1. Co13Fe3 [Amm2]: PBEsol volume per atom 10.6 Å³ per atom
2. CuSe [R3m]: rSCAN calculated VBM–CBM gap 0.00 eV
3. In3GaAs2Sb2 [Amm2], +1% biaxial strain in the (010) plane: PBEsol elastic strain energy 1.746 meV/atom, mean biaxial stress (tension positive) 0.927 GPa
4. FeIn5Y3 [P-62m]: SOGGA (remark: not the ground state) electronic DOS in a window of about ±0.2 eV centered on the Fermi energy 0.829 states/eV per atom, spin polarisation in the vicinity of the Fermi level -60.20 %, maximum local spin moment 1.814 μ_B
5. LaMn4Si4Y [Cmmm]: PET-OMat-S (machine-learned potential) formation energy -0.60 eV per atom
6. K5AgO2Se [P4/mmm], +2% uniaxial strain along [001], other dimensions held: PBEsol calculated VBM–CBM gap 1.57 eV
7. Co2IrW [Cmcm], +1.6% biaxial strain in the (010) plane: PET-OMat-S (machine-learned potential) volume per atom 13.0 Å³ per atom
8. Ni2SSe3 [C2/m], -0.75% biaxial strain in the (010) plane: LDA electronic DOS in a window of about ±0.4 eV centered on the Fermi energy 0.491 states/eV per atom
9. Cu9Ir2Ni3Pt [Cm]: PBEsol magnetic moment 0.11 μB/atom
10. Al2Li2S3Se [Amm2], P1 order with 50% unlike pairs: HSE06 configurational energy (C2 ordering taken as zero) 130.7 meV/atom
11. AsCuNa2O4 [P1]: B1WC calculated smallest valence-to-conduction band gap at the same k-point 2.123 eV
12. Pt2YZr [P4/mmm]: r2SCAN Debye temperature (elastic) 209.9 K